Relaxed structures from a DFT study of the reaction O-Ti(NMe2)3* → O-TiH(NMe2)2* + MeN=CH2 (β-hydride elimination; following O-H* + Ti(NMe2)4 → O-Ti(NMe2)3* + HNMe2; the grafted Ti is bonded to one O of the surface) on hydroxylated anatase TiO2(001), with 4.7 terminal OH per nm²

They can include metastable forms and reference structures, such as a clean host or a free molecule. Learned potentials proposed many of the starting structures, and made any amorphous part.

A slab (C4H24N2O78Ti37), relaxed in r2SCAN+rVV10 with the first 63 atoms held:
145
Lattice="11.3252 0 0 0 11.3252 0 0 0 30" pbc="T T F"
H 8.209 0.358 6
H 1.219 0.565 6.51
H 5.074 3.08 6.616
O 7.602 0.597 6.709
H 11.316 2.146 6.725
O 0.296 0.587 6.818
O 3.492 0.589 6.821
H 3.692 1.567 6.768
H 7.426 2.144 6.76
O 11.254 3.138 6.788
O 4.137 3.077 6.883
O 7.269 3.125 6.881
O 0.017 5.879 7.621
O 3.733 5.895 7.627
O 7.56 5.909 7.598
O 11.28 9.149 7.622
O 3.805 9.166 7.598
O 7.571 9.197 7.658
Ti 11.31 4.165 8.206
Ti 3.755 10.856 8.22
Ti 7.536 10.867 8.233
Ti 3.772 4.221 8.28
Ti 7.527 4.213 8.252
Ti 11.322 10.812 8.269
Ti -0.001 7.499 8.414
Ti 3.772 7.538 8.405
Ti 7.549 7.511 8.417
O 9.453 11.131 8.65
O 5.666 11.151 8.643
O 1.91 3.917 8.657
O 9.411 4.004 8.693
O 5.644 4.198 8.778
O 5.663 7.532 8.775
O 9.434 7.519 8.785
O 1.884 7.566 8.78
O 1.871 10.9 8.752
O 3.765 3.738 10.233
O 7.541 3.722 10.218
O 11.323 3.737 10.187
O 7.551 11.246 10.197
O 11.315 11.25 10.237
O 3.781 11.277 10.204
O 3.774 7.502 10.328
O 7.546 7.479 10.333
O 11.324 7.494 10.337
Ti 1.874 3.714 10.639
Ti 9.431 3.734 10.633
Ti 5.655 11.305 10.639
Ti 9.438 11.298 10.65
Ti 5.659 3.75 10.664
Ti 1.887 7.501 10.727
Ti 5.658 7.518 10.728
Ti 9.437 7.51 10.728
Ti 1.89 11.271 10.658
O 1.876 1.839 11.058
O 5.665 1.846 11.06
O 9.434 1.844 11.06
O 1.883 5.615 11.093
O 5.657 5.632 11.125
O 9.435 5.617 11.103
O 1.894 9.389 11.119
O 5.66 9.404 11.093
O 9.427 9.398 11.096
O 5.648 11.299 12.627
O 9.435 11.282 12.607
O 1.886 3.728 12.673
O 5.653 3.729 12.691
O 9.43 3.722 12.683
O 1.876 7.512 12.668
O 5.67 7.52 12.697
O 9.428 7.505 12.697
O 1.891 11.293 12.657
Ti 1.883 9.416 13.039
Ti 5.659 9.419 13.03
Ti 9.435 9.404 13.03
Ti 5.654 1.847 13.108
Ti 9.432 1.833 13.075
Ti 1.89 1.864 13.103
Ti 1.878 5.617 13.097
Ti 5.666 5.597 13.121
Ti 9.431 5.58 13.127
O 3.771 9.413 13.429
O 7.547 9.444 13.424
O 11.32 9.408 13.432
O 0.001 1.827 13.509
O 7.546 1.841 13.519
O 3.776 5.631 13.533
O 3.764 1.832 13.556
O 7.542 5.619 13.57
O 11.316 5.601 13.554
O 9.442 1.408 14.965
O 5.676 1.601 15.05
O 1.894 6.054 14.991
O 1.885 9.371 14.991
O 5.66 9.435 14.977
O 9.432 9.441 14.981
O 1.855 1.699 15.091
O 5.635 5.799 15.117
O 9.44 5.788 15.109
Ti 3.77 9.422 15.348
Ti 7.547 9.428 15.343
Ti 11.32 9.395 15.355
Ti 3.776 1.429 15.541
Ti 7.56 1.392 15.485
Ti 11.316 1.385 15.466
Ti 0.011 6.075 15.525
Ti 3.767 6.107 15.485
Ti 7.552 6.06 15.555
O 3.82 7.776 16.145
O 7.548 7.763 16.102
O 0.04 11.046 16.134
O 3.749 11.05 16.143
O 11.279 7.768 16.153
O 7.53 11.041 16.173
O 7.811 2.52 16.842
O 10.926 2.543 16.854
H 7.64 3.496 16.934
O 0.321 5.008 16.92
O 3.396 4.99 16.909
O 3.834 2.459 16.964
H 3.74 3.452 16.999
H 0.08 4.038 16.968
H 9.974 2.569 17.063
H 2.442 4.982 17.126
O 7.502 5.091 17.059
H 5.508 8.467 18.184
H 7.191 8.157 18.662
Ti 7.218 5.448 18.901
H 3.752 6.86 18.917
H 6.047 2.009 19.009
C 6.149 8.052 18.973
N 5.824 6.657 19.221
H 4.952 3.365 19.273
H 8.41 2.257 19.431
H 8.677 6.212 19.415
C 5.843 2.869 19.659
N 6.969 3.773 19.675
C 4.459 6.463 19.655
H 4.243 5.403 19.795
H 9.062 3.849 19.885
H 6.015 8.649 19.884
C 8.23 3.151 20.04
H 4.283 6.977 20.608
H 5.622 2.498 20.668
H 8.243 2.87 21.1

A slab (C4H24N2O78Ti37), relaxed in r2SCAN+rVV10 with the first 63 atoms held:
145
Lattice="11.3252 0 0 0 11.3252 0 0 0 30" pbc="T T F"
H 8.209 0.358 6
H 1.219 0.565 6.51
H 5.074 3.08 6.616
O 7.602 0.597 6.709
H 11.316 2.146 6.725
O 0.296 0.587 6.818
O 3.492 0.589 6.821
H 3.692 1.567 6.768
H 7.426 2.144 6.76
O 11.254 3.138 6.788
O 4.137 3.077 6.883
O 7.269 3.125 6.881
O 0.017 5.879 7.621
O 3.733 5.895 7.627
O 7.56 5.909 7.598
O 11.28 9.149 7.622
O 3.805 9.166 7.598
O 7.571 9.197 7.658
Ti 11.31 4.165 8.206
Ti 3.755 10.856 8.22
Ti 7.536 10.867 8.233
Ti 3.772 4.221 8.28
Ti 7.527 4.213 8.252
Ti 11.322 10.812 8.269
Ti -0.001 7.499 8.414
Ti 3.772 7.538 8.405
Ti 7.549 7.511 8.417
O 9.453 11.131 8.65
O 5.666 11.151 8.643
O 1.91 3.917 8.657
O 9.411 4.004 8.693
O 5.644 4.198 8.778
O 5.663 7.532 8.775
O 9.434 7.519 8.785
O 1.884 7.566 8.78
O 1.871 10.9 8.752
O 3.765 3.738 10.233
O 7.541 3.722 10.218
O 11.323 3.737 10.187
O 7.551 11.246 10.197
O 11.315 11.25 10.237
O 3.781 11.277 10.204
O 3.774 7.502 10.328
O 7.546 7.479 10.333
O 11.324 7.494 10.337
Ti 1.874 3.714 10.639
Ti 9.431 3.734 10.633
Ti 5.655 11.305 10.639
Ti 9.438 11.298 10.65
Ti 5.659 3.75 10.664
Ti 1.887 7.501 10.727
Ti 5.658 7.518 10.728
Ti 9.437 7.51 10.728
Ti 1.89 11.271 10.658
O 1.876 1.839 11.058
O 5.665 1.846 11.06
O 9.434 1.844 11.06
O 1.883 5.615 11.093
O 5.657 5.632 11.125
O 9.435 5.617 11.103
O 1.894 9.389 11.119
O 5.66 9.404 11.093
O 9.427 9.398 11.096
O 5.651 11.301 12.627
O 9.438 11.28 12.602
O 1.886 3.728 12.672
O 5.655 3.731 12.691
O 9.429 3.723 12.684
O 1.875 7.511 12.672
O 5.669 7.521 12.698
O 9.425 7.505 12.697
O 1.891 11.295 12.657
Ti 1.881 9.416 13.039
Ti 5.661 9.42 13.03
Ti 9.434 9.403 13.03
Ti 5.657 1.85 13.106
Ti 9.439 1.832 13.069
Ti 1.895 1.864 13.103
Ti 1.874 5.614 13.1
Ti 5.663 5.6 13.123
Ti 9.426 5.581 13.131
O 3.772 9.422 13.424
O 7.549 9.444 13.428
O 11.319 9.412 13.433
O 0.006 1.832 13.506
O 7.551 1.841 13.51
O 3.774 5.633 13.532
O 3.769 1.838 13.558
O 7.538 5.623 13.579
O 11.31 5.605 13.557
O 9.449 1.367 14.946
O 5.685 1.604 15.049
O 1.889 6.013 15.001
O 1.885 9.383 14.987
O 5.66 9.436 14.976
O 9.432 9.428 14.985
O 1.859 1.703 15.093
O 5.63 5.795 15.121
O 9.432 5.784 15.117
Ti 3.771 9.435 15.34
Ti 7.548 9.421 15.349
Ti 11.32 9.396 15.356
Ti 3.783 1.445 15.545
Ti 7.569 1.38 15.465
Ti 11.319 1.379 15.46
Ti 0.004 6.069 15.533
Ti 3.764 6.105 15.488
Ti 7.545 6.053 15.568
O 3.805 7.781 16.117
O 7.532 7.758 16.117
O 11.29 7.764 16.15
O 0.046 11.043 16.139
O 3.753 11.065 16.138
O 7.528 11.034 16.173
O 7.874 2.528 16.793
O 10.898 2.547 16.826
H 7.666 3.496 16.896
O 0.286 5.016 16.945
O 3.416 5.025 16.949
O 3.858 2.481 16.966
H 9.937 2.58 17
H 3.769 3.472 17.024
H 0.061 4.043 16.975
O 7.473 5.078 17.072
H 2.465 5.008 17.171
H 4.62 7.448 18.432
H 6.375 7.694 18.376
Ti 7.322 5.235 18.958
C 5.542 7.393 19.021
H 6.835 1.64 19.075
H 9.147 2.247 19.327
H 5.565 2.837 19.336
H 8.577 6.311 19.448
N 5.748 6.049 19.536
C 6.525 2.477 19.713
N 7.516 3.53 19.682
H 3.724 5.51 19.716
H 9.582 3.906 19.802
H 5.481 8.119 19.841
C 8.868 3.092 19.97
C 4.637 5.564 20.322
H 6.378 2.103 20.734
H 4.852 4.573 20.721
H 8.972 2.779 21.016
H 4.443 6.236 21.167

A slab (C4H24N2O78Ti37), relaxed in r2SCAN+rVV10 with the first 63 atoms held:
145
Lattice="11.3252 0 0 0 11.3252 0 0 0 30" pbc="T T F"
H 8.209 0.358 6
H 1.219 0.565 6.51
H 5.074 3.08 6.616
O 7.602 0.597 6.709
H 11.316 2.146 6.725
O 0.296 0.587 6.818
O 3.492 0.589 6.821
H 3.692 1.567 6.768
H 7.426 2.144 6.76
O 11.254 3.138 6.788
O 4.137 3.077 6.883
O 7.269 3.125 6.881
O 0.017 5.879 7.621
O 3.733 5.895 7.627
O 7.56 5.909 7.598
O 11.28 9.149 7.622
O 3.805 9.166 7.598
O 7.571 9.197 7.658
Ti 11.31 4.165 8.206
Ti 3.755 10.856 8.22
Ti 7.536 10.867 8.233
Ti 3.772 4.221 8.28
Ti 7.527 4.213 8.252
Ti 11.322 10.812 8.269
Ti -0.001 7.499 8.414
Ti 3.772 7.538 8.405
Ti 7.549 7.511 8.417
O 9.453 11.131 8.65
O 5.666 11.151 8.643
O 1.91 3.917 8.657
O 9.411 4.004 8.693
O 5.644 4.198 8.778
O 5.663 7.532 8.775
O 9.434 7.519 8.785
O 1.884 7.566 8.78
O 1.871 10.9 8.752
O 3.765 3.738 10.233
O 7.541 3.722 10.218
O 11.323 3.737 10.187
O 7.551 11.246 10.197
O 11.315 11.25 10.237
O 3.781 11.277 10.204
O 3.774 7.502 10.328
O 7.546 7.479 10.333
O 11.324 7.494 10.337
Ti 1.874 3.714 10.639
Ti 9.431 3.734 10.633
Ti 5.655 11.305 10.639
Ti 9.438 11.298 10.65
Ti 5.659 3.75 10.664
Ti 1.887 7.501 10.727
Ti 5.658 7.518 10.728
Ti 9.437 7.51 10.728
Ti 1.89 11.271 10.658
O 1.876 1.839 11.058
O 5.665 1.846 11.06
O 9.434 1.844 11.06
O 1.883 5.615 11.093
O 5.657 5.632 11.125
O 9.435 5.617 11.103
O 1.894 9.389 11.119
O 5.66 9.404 11.093
O 9.427 9.398 11.096
O 5.654 11.3 12.628
O 9.429 11.283 12.61
O 1.885 3.726 12.672
O 5.651 3.728 12.69
O 9.437 3.721 12.683
O 1.879 7.511 12.67
O 5.668 7.521 12.696
O 9.429 7.507 12.694
O 1.893 11.294 12.657
Ti 1.884 9.416 13.04
Ti 5.659 9.418 13.031
Ti 9.432 9.404 13.031
Ti 5.654 1.846 13.111
Ti 9.43 1.833 13.079
Ti 1.893 1.863 13.104
Ti 1.883 5.615 13.098
Ti 5.662 5.595 13.116
Ti 9.436 5.58 13.12
O 3.772 9.417 13.429
O 7.547 9.434 13.432
O 11.319 9.409 13.432
O 0.002 1.822 13.511
O 7.547 1.847 13.527
O 3.775 5.63 13.532
O 11.321 5.603 13.55
O 3.765 1.829 13.558
O 7.544 5.618 13.553
O 9.442 1.43 14.975
O 1.895 6.033 15
O 1.883 9.38 14.989
O 5.661 9.438 14.98
O 9.431 9.428 14.986
O 5.677 1.606 15.054
O 1.855 1.704 15.093
O 5.639 5.802 15.104
O 9.442 5.813 15.092
Ti 3.772 9.426 15.35
Ti 7.545 9.429 15.353
Ti 11.321 9.398 15.353
Ti 3.778 1.433 15.55
Ti 7.56 1.407 15.499
Ti 11.32 1.387 15.467
Ti 0.014 6.081 15.518
Ti 3.774 6.105 15.491
Ti 7.554 6.069 15.527
O 3.806 7.777 16.126
O 7.536 7.761 16.123
O 0.032 11.046 16.135
O 3.747 11.055 16.145
O 11.282 7.772 16.164
O 7.535 11.047 16.17
O 7.8 2.529 16.863
O 10.943 2.546 16.858
O 0.267 5.023 16.928
O 3.428 4.987 16.918
O 3.837 2.453 16.979
H 3.749 3.445 17.016
H 7.645 3.505 16.968
H 0.064 4.043 16.962
O 7.53 5.113 17.042
H 9.995 2.562 17.082
H 2.493 5.005 17.189
H 9.159 8.975 18.309
H 5.77 6.803 18.618
H 5.443 4.188 18.72
Ti 7.294 5.996 18.706
H 10.779 7.137 18.691
H 7.485 8.766 18.864
C 8.529 8.531 19.094
N 8.73 7.099 19.168
H 6.325 2.774 19.323
H 10.196 5.614 19.364
C 10.095 6.699 19.427
C 5.973 3.778 19.588
N 7.075 4.648 19.971
H 8.776 9.017 20.046
H 5.238 3.697 20.397
H 10.414 7.019 20.428
H 8.233 3.18 20.936
C 7.826 4.185 21.11
H 8.652 4.864 21.322
H 7.189 4.133 22.002

A slab (C4H24N2O78Ti37), relaxed in r2SCAN+rVV10 with the first 63 atoms held:
145
Lattice="11.3252 0 0 0 11.3252 0 0 0 30" pbc="T T F"
H 8.209 0.358 6
H 1.219 0.565 6.51
H 5.074 3.08 6.616
O 7.602 0.597 6.709
H 11.316 2.146 6.725
O 0.296 0.587 6.818
O 3.492 0.589 6.821
H 3.692 1.567 6.768
H 7.426 2.144 6.76
O 11.254 3.138 6.788
O 4.137 3.077 6.883
O 7.269 3.125 6.881
O 0.017 5.879 7.621
O 3.733 5.895 7.627
O 7.56 5.909 7.598
O 11.28 9.149 7.622
O 3.805 9.166 7.598
O 7.571 9.197 7.658
Ti 11.31 4.165 8.206
Ti 3.755 10.856 8.22
Ti 7.536 10.867 8.233
Ti 3.772 4.221 8.28
Ti 7.527 4.213 8.252
Ti 11.322 10.812 8.269
Ti -0.001 7.499 8.414
Ti 3.772 7.538 8.405
Ti 7.549 7.511 8.417
O 9.453 11.131 8.65
O 5.666 11.151 8.643
O 1.91 3.917 8.657
O 9.411 4.004 8.693
O 5.644 4.198 8.778
O 5.663 7.532 8.775
O 9.434 7.519 8.785
O 1.884 7.566 8.78
O 1.871 10.9 8.752
O 3.765 3.738 10.233
O 7.541 3.722 10.218
O 11.323 3.737 10.187
O 7.551 11.246 10.197
O 11.315 11.25 10.237
O 3.781 11.277 10.204
O 3.774 7.502 10.328
O 7.546 7.479 10.333
O 11.324 7.494 10.337
Ti 1.874 3.714 10.639
Ti 9.431 3.734 10.633
Ti 5.655 11.305 10.639
Ti 9.438 11.298 10.65
Ti 5.659 3.75 10.664
Ti 1.887 7.501 10.727
Ti 5.658 7.518 10.728
Ti 9.437 7.51 10.728
Ti 1.89 11.271 10.658
O 1.876 1.839 11.058
O 5.665 1.846 11.06
O 9.434 1.844 11.06
O 1.883 5.615 11.093
O 5.657 5.632 11.125
O 9.435 5.617 11.103
O 1.894 9.389 11.119
O 5.66 9.404 11.093
O 9.427 9.398 11.096
O 5.635 11.284 12.595
O 9.445 11.296 12.634
O 1.868 3.725 12.672
O 5.667 3.721 12.695
O 9.433 3.724 12.68
O 1.889 7.514 12.665
O 5.663 7.516 12.703
O 9.427 7.506 12.693
O 1.884 11.296 12.659
Ti 1.883 9.415 13.042
Ti 5.656 9.408 13.032
Ti 9.433 9.413 13.031
Ti 5.647 1.824 13.068
Ti 1.875 1.866 13.102
Ti 9.438 1.863 13.092
Ti 1.885 5.619 13.095
Ti 5.682 5.587 13.13
Ti 9.423 5.598 13.136
O 3.769 9.412 13.44
O 7.543 9.426 13.42
O 11.322 9.389 13.43
O 7.547 1.805 13.497
O 11.315 1.816 13.546
O 3.755 1.85 13.525
O 3.784 5.612 13.537
O 11.323 5.602 13.548
O 7.545 5.609 13.573
O 5.658 1.358 14.94
O 1.903 6.095 14.974
O 1.88 9.409 14.997
O 9.432 9.434 14.972
O 5.659 9.495 14.981
O 1.883 1.72 15.102
O 9.403 1.681 15.082
O 5.641 5.783 15.131
O 9.45 5.839 15.099
Ti 7.545 9.422 15.344
Ti 7.534 1.38 15.445
Ti 3.771 9.44 15.36
Ti 11.317 9.412 15.352
Ti 3.784 1.418 15.488
Ti 11.323 1.439 15.524
Ti 0.022 6.101 15.503
Ti 3.773 6.113 15.479
Ti 7.555 6.061 15.602
O 3.831 7.79 16.128
O 7.528 7.796 16.119
O 11.307 11.08 16.116
O 11.286 7.792 16.161
O 3.717 11.072 16.167
O 7.599 11.065 16.158
O 4.17 2.556 16.818
O 7.034 2.569 16.777
H 6.053 2.646 16.851
H 3.861 3.51 16.906
H 0.192 4.022 16.941
O 0.35 5.016 16.872
O 3.373 4.981 16.885
O 11.202 2.524 16.972
H 2.418 4.971 17.098
O 7.602 5.171 17.099
H 10.337 2.556 17.513
H 9.181 2.675 18.161
H 9.681 6.064 18.293
Ti 7.825 3.81 18.373
H 5.205 1.502 19.144
H 6.959 1.261 19.205
N 6.346 3.26 19.391
C 9.687 5.861 19.363
H 4.339 3.887 19.509
C 6.133 1.848 19.62
H 10.707 5.568 19.644
N 8.722 4.832 19.703
H 5.55 5.165 19.71
C 5.324 4.122 19.934
H 9.448 6.795 19.89
H 6.075 1.628 20.694
H 5.254 4.013 21.026
C 8.658 4.63 21.135
H 7.918 3.87 21.383
H 9.631 4.309 21.532
H 8.391 5.565 21.648

A slab (C4H24N2O78Ti37), relaxed in r2SCAN+rVV10 with the first 63 atoms held:
145
Lattice="11.3252 0 0 0 11.3252 0 0 0 30" pbc="T T F"
H 8.209 0.358 6
H 1.219 0.565 6.51
H 5.074 3.08 6.616
O 7.602 0.597 6.709
H 11.316 2.146 6.725
O 0.296 0.587 6.818
O 3.492 0.589 6.821
H 3.692 1.567 6.768
H 7.426 2.144 6.76
O 11.254 3.138 6.788
O 4.137 3.077 6.883
O 7.269 3.125 6.881
O 0.017 5.879 7.621
O 3.733 5.895 7.627
O 7.56 5.909 7.598
O 11.28 9.149 7.622
O 3.805 9.166 7.598
O 7.571 9.197 7.658
Ti 11.31 4.165 8.206
Ti 3.755 10.856 8.22
Ti 7.536 10.867 8.233
Ti 3.772 4.221 8.28
Ti 7.527 4.213 8.252
Ti 11.322 10.812 8.269
Ti -0.001 7.499 8.414
Ti 3.772 7.538 8.405
Ti 7.549 7.511 8.417
O 9.453 11.131 8.65
O 5.666 11.151 8.643
O 1.91 3.917 8.657
O 9.411 4.004 8.693
O 5.644 4.198 8.778
O 5.663 7.532 8.775
O 9.434 7.519 8.785
O 1.884 7.566 8.78
O 1.871 10.9 8.752
O 3.765 3.738 10.233
O 7.541 3.722 10.218
O 11.323 3.737 10.187
O 7.551 11.246 10.197
O 11.315 11.25 10.237
O 3.781 11.277 10.204
O 3.774 7.502 10.328
O 7.546 7.479 10.333
O 11.324 7.494 10.337
Ti 1.874 3.714 10.639
Ti 9.431 3.734 10.633
Ti 5.655 11.305 10.639
Ti 9.438 11.298 10.65
Ti 5.659 3.75 10.664
Ti 1.887 7.501 10.727
Ti 5.658 7.518 10.728
Ti 9.437 7.51 10.728
Ti 1.89 11.271 10.658
O 1.876 1.839 11.058
O 5.665 1.846 11.06
O 9.434 1.844 11.06
O 1.883 5.615 11.093
O 5.657 5.632 11.125
O 9.435 5.617 11.103
O 1.894 9.389 11.119
O 5.66 9.404 11.093
O 9.427 9.398 11.096
O 5.648 11.3 12.626
O 9.438 11.283 12.606
O 1.885 3.729 12.674
O 5.653 3.73 12.69
O 9.429 3.723 12.682
O 1.878 7.511 12.67
O 5.67 7.521 12.698
O 9.422 7.505 12.699
O 1.889 11.293 12.656
Ti 1.882 9.416 13.038
Ti 5.656 9.419 13.029
Ti 9.434 9.403 13.029
Ti 5.655 1.848 13.107
Ti 9.434 1.833 13.074
Ti 1.888 1.864 13.1
Ti 1.879 5.617 13.101
Ti 5.663 5.598 13.123
Ti 9.428 5.578 13.131
O 3.771 9.421 13.428
O 11.32 9.406 13.431
O 7.547 9.455 13.421
O 0 1.833 13.505
O 7.548 1.841 13.519
O 3.777 5.633 13.535
O 3.765 1.833 13.551
O 7.54 5.622 13.576
O 11.313 5.606 13.557
O 9.445 1.409 14.965
O 1.894 6.031 14.999
O 1.884 9.372 14.991
O 5.66 9.43 14.976
O 9.432 9.445 14.979
O 5.676 1.606 15.05
O 1.854 1.685 15.081
O 5.635 5.782 15.121
O 9.434 5.753 15.12
Ti 3.77 9.425 15.347
Ti 7.547 9.436 15.335
Ti 11.319 9.392 15.353
Ti 3.775 1.43 15.533
Ti 7.564 1.404 15.483
Ti 11.317 1.379 15.465
Ti 0.008 6.065 15.531
Ti 3.769 6.103 15.495
Ti 7.549 6.046 15.562
O 3.817 7.776 16.137
O 7.564 7.752 16.066
O 11.272 7.762 16.148
O 0.039 11.041 16.134
O 3.752 11.052 16.143
O 7.528 11.048 16.166
O 7.821 2.548 16.824
O 3.815 2.473 16.943
O 10.948 2.539 16.851
H 7.665 3.52 16.949
O 0.315 5.015 16.936
O 3.409 5.009 16.939
H 3.729 3.466 17.007
H 0.094 4.041 16.983
H 10.005 2.562 17.092
O 7.465 5.121 17.114
H 2.462 5.013 17.177
H 5.597 8.77 17.959
H 5.822 2.617 18.441
H 7.236 8.323 18.486
H 3.682 7.359 18.801
C 6.182 8.318 18.772
Ti 6.996 5.584 18.879
N 5.731 6.969 19.058
C 5.778 2.819 19.508
C 4.368 6.929 19.542
H 4.061 5.9 19.729
H 8.394 6.189 19.696
H 6.08 8.955 19.66
H 4.729 2.754 19.825
N 6.323 4.122 19.804
H 6.34 2.035 20.032
H 4.263 7.508 20.47
C 6.3 4.478 21.213
H 6.695 5.493 21.359
H 5.277 4.452 21.61
H 6.927 3.804 21.807
